r²SCAN+rVV10 on rev-vdW-DF2 geometries predicts that an ordered monolayer of the amine C12H27N (R-NH2 → RNH2*, R = dodecyl) on pristine (111) facet of Rh (molecular coverage 4.6 nm⁻², 2 per periodic cell) (remark: this kind of calculation missed its lab check; such changes were mostly too negative) has a work function change upon coating of -3.17 eV.
rev-vdW-DF2 gives an ordered monolayer of the phosphonic acid C2H7O3P (R-PO(OH)2 → RPO3H* + H*, R = ethyl, H* on a surface anion) on rutile SnO2, clean (110) surface (molecular coverage 3.11 nm⁻², 2 per periodic cell) (remark: this kind of calculation missed its lab check; sensitive to the slab's thickness; such changes were mostly too negative; a proton has passed between the heads, so the equation gives their average form) a work function shift ΔΦ on coating (vacuum-level step, excluding band bending) of -1.56 eV.
BEEF-vdW on rev-vdW-DF2 geometries gives an ordered monolayer of the alcohol C10H5F17O (R-OH → RO* + ½ H2, R = 1H,1H,2H,2H-perfluorodecyl) on bare Cu(111) (3.04 molecules per nm², 1 per cell) (remark: this kind of calculation missed its lab check; such changes were mostly too negative) a work function change upon coating of -0.08 eV.
BEEF-vdW on rev-vdW-DF2 geometries gives an ordered monolayer of the sulfonic acid C8H18O3S (R-SO3H → RSO3* + ½ H2, R = octyl) on bare Au(111) (3.92 molecules per nm², 2 per cell) (remark: this kind of calculation missed its lab check; such changes were mostly too negative; without the herringbone reconstruction) a work function change upon coating of 0.04 eV.
optB88-vdW on rev-vdW-DF2 geometries predicts that an ordered monolayer of the phosphonic acid C11H23O3P (R-PO(OH)2 → RPO3H* + ½ H2, R = undec-10-enyl) on bare Ta(110) (4.35 molecules per nm², 1 per cell) (remark: this kind of calculation missed its lab check; such changes were mostly too negative; noisy by about 0.05 eV) has a work function change upon coating of -2.19 eV.